Calculated properties

At the r2SCAN level, Am2GeMoO8 (space group I-4) shows a ⟨V_Bader⟩(Am) of 16.5 Å3, a ⟨V_Bader⟩(Ge) of 7.4 Å3, a ⟨V_Bader⟩(Mo) of 9.6 Å3 and a ⟨V_Bader⟩(O) of 12.9 Å3.

According to r²SCAN+U+rVV10, Mn3Br7Cl (space group P3m1) has a magnetization of 0.52 T and a spin polarization at the Fermi level of 100 %.